## Hg5Te4S (R3m)
r²SCAN+rVV10 results
states at Fermi level with spin-orbit coupling: 0.016 per eV per atom

## SrIrP (P213)
DFT (r2SCAN) results
states at Fermi level with spin-orbit coupling: 0.21 per eV per atom